DFT results

formula, system, functional, remark, quadrupole coupling C_Q of ¹⁷O [MHz]
amorphous form of InGaZnO4, "O atom (bonded to 2 In and 1 Zn; 3.20 Å from the defect) at an O vacancy holding one H (charge -1; as H on metal; the missing O was bonded to 1 In, 1 Ga and 1 Zn; nearest metals In at 1.8 Å, Zn at 1.9 Å, Ga at 2.1 Å, In at 2.7 Å and In at 3.5 Å)", LAK on r²SCAN geometries, "such values missed their lab check; a learned potential made the glass; it may ionize in a larger cell; metals trap two of the electrons, and in HSE06 such forms are almost never as stable as charge +1", 4.59